Computed values

1. monoclinic β polymorph of Ga2O3 (C2/m) with Ga-site Hf doping (site fraction 4.17%, dopant density 1.6×10²¹/cm³), periodic supercell, dopant charge state q = 0, site next to 6 O, undoped r2SCAN cell parameters, site point group m, SOC not included: LAK on r2SCAN geometries (remark: not checked against measurements) average energy of the resonant Hf d level in the conduction band (VBM = 0) 6.12 eV, lower edge of the Hf d level in the conduction band relative to the VBM 5.53 eV, maximum energy of the Hf d band within the conduction band (VBM = 0) 6.63 eV, filling fraction of the Hf d band within the conduction band 0.0 %, Hf contribution to the Hf d-derived level in the conduction band 56 %
2. InGaZnO4 (R3m) with Hf on 6.25% of the In sites (7.7×10²⁰ cm⁻³), crystal with Ga and Zn in separate layers, periodic array of neutral dopants, at the undoped r2SCAN lattice, site symmetry 3m, no spin-orbit coupling: TASK on r2SCAN geometries (remark: not checked against measurements; another form is close in energy, and other methods may prefer it) average energy of the resonant Hf d level in the conduction band (VBM = 0) 5.80 eV, lower edge of the Hf d level in the conduction band relative to the VBM 5.49 eV, maximum energy of the Hf d band within the conduction band (VBM = 0) 6.32 eV, filling fraction of the Hf d band within the conduction band 0.0 %, Hf contribution to the Hf d-derived level in the conduction band 44 %
3. C2/m β-Ga2O3 with 2.5% Hf substitution on the Ga sublattice (9.5×10²⁰ dopants/cm³), neutral dopant in a periodic supercell, site coordinated by 6 O, undoped r2SCAN lattice parameters, without SOC: r2SCAN meta-GGA (remark: not checked against measurements) average energy of the resonant Hf d level in the conduction band (VBM = 0) 5.84 eV, lower edge of the Hf d level in the conduction band relative to the VBM 5.34 eV, maximum energy of the Hf d band within the conduction band (VBM = 0) 6.26 eV, filling fraction of the Hf d band within the conduction band 0.0 %, Hf contribution to the Hf d-derived level in the conduction band 52 %